## AgAsS (Pnma)
r²SCAN results
total magnetic moment per atom: 0.0 μ_B/atom

## La$_{8}$LuSc$_{7}$SbAsSe$_{12}$S$_{8}$Br$_{2}$ (P1)
r²SCAN results
total magnetic moment per atom: 0.0 μ_B/atom

## Ca$_{11}$LaYPd$_{11}$F$_{72}$ (P1)
r²SCAN results
total magnetic moment per atom: 0.0 μ_B/atom

## B$_{3}$ON$_{2}$F (P2$_{1}$2$_{1}$2$_{1}$)
r2SCAN+rVV10 results
total magnetic moment per atom: 0.0 μ_B/atom

## CoGeO$_{4}$ (Cmmm)
r²SCAN results
total magnetic moment per atom: 0.2 μ_B/atom

## SrCaSeS (R3m)
HSE06+D3 results
total magnetic moment per atom: 0.0 μ_B/atom

## KGdZn$_{6}$Ni$_{12}$O$_{32}$ (Cm)
r2SCAN+U results
remark: the magnetic order is undecided
total magnetic moment per atom: 0.1 μ_B/atom

## Bi$_{2}$Ni(TeO$_{6}$)(SeO$_{4}$)$_{2}$ (P-31c)
r2SCAN+rVV10 results
total magnetic moment per atom: 0.0 μ_B/atom